| crystal | symmetry | case | method | remark | result |
|---|---|---|---|---|---|
| ferroelectric orthorhombic HfO2 | - | F_{O}-Y_{Hf} pair, global-minimum configuration found for each charge state | HSE06 | the supercell may bias an open shell's anisotropy; not checked against measurements | slope of the formation energy with tensile biaxial strain in the (001) plane (charge +1, Fermi level at the valence band top) -115 meV/%; slope of the formation energy with tensile strain under uniaxial stress along [100] (charge +1, Fermi level at the valence band top) -22 meV/% |
| HfZrO4 | Pc | Mg on Hf's site next to W on Hf's site, an ordered alloy, in its lowest form at each charge | HSE06 | the supercell may bias an open shell's anisotropy; not checked against measurements | slope of the formation energy with tensile biaxial strain in the (001) plane (charge -1, Fermi level at the valence band top) 62 meV/%; slope of the formation energy with tensile strain under uniaxial stress along [100] (charge -1, Fermi level at the valence band top) 32 meV/% |
| quartz (SiO2) | P3_221 | C_{O}-Cu_{i} pair, global-minimum configuration found for each charge state | r²SCAN | the supercell may bias an open shell's anisotropy; not checked against measurements | slope of the formation energy with tensile biaxial strain in the (001) plane (charge 0) -116 meV/%; slope of the formation energy with tensile strain under uniaxial stress along [100] (charge 0, minimum over orientations) -67 meV/%; slope of the formation energy with tensile strain under uniaxial stress along [100] (charge 0, maximum over orientations) -39 meV/% |
| α-Al2O3 | - | C_{Al}-Y_{Al} pair, global-minimum configuration found for each charge state | HSE06 | the supercell may bias an open shell's anisotropy; not checked against measurements | slope of the formation energy with tensile biaxial strain in the (001) plane (charge 0) -215 meV/%; slope of the formation energy with tensile strain under uniaxial stress along [100] (charge 0, minimum over orientations) -115 meV/%; slope of the formation energy with tensile strain under uniaxial stress along [100] (charge 0, maximum over orientations) -32 meV/% |